## In3Ga2SbN6 (space group P3m1, No. 156)
PET-OMAD-S (machine-learned potential) results
lowest q = 0 optical phonon frequency ν_opt (minus sign if imaginary): -31.69 1/cm

## GaBP2 (space group R3m, No. 160), uniaxial strain ∥ [0001]: -0.5%
MACE-MPA-0 (machine-learned potential) results
lowest q = 0 optical phonon frequency ν_opt (minus sign if imaginary): 117.8 1/cm

## SnSi2Ge3 (space group I-4m2, No. 119)
r²SCAN results
lowest q = 0 optical phonon frequency ν_opt (minus sign if imaginary): 64.94 1/cm

## selenium (Se) (space group P3121, No. 152)
PBE+D3 results
lowest q = 0 optical phonon frequency ν_opt (minus sign if imaginary): 111.5 1/cm

## Mg2AsBr (space group R-3m, No. 166)
MACE-MPA-0 (machine-learned potential) results
lowest q = 0 optical phonon frequency ν_opt (minus sign if imaginary): -40.84 1/cm

## wurtzite zinc sulfide, (0001) in-plane biaxial strain of +2%
PET-MAD-S 1.6 (machine-learned potential) results
lowest q = 0 optical phonon frequency ν_opt (minus sign if imaginary): 70.13 1/cm

## ordered NiGe0.25Si0.75 (space group Pm, No. 6)
PET-OMat-S (machine-learned potential) results
lowest q = 0 optical phonon frequency ν_opt (minus sign if imaginary): 137.7 1/cm

## 2H-germanium, (0001) in-plane biaxial strain of -1.2%
DFT-LDA results
lowest q = 0 optical phonon frequency ν_opt (minus sign if imaginary): 52.52 1/cm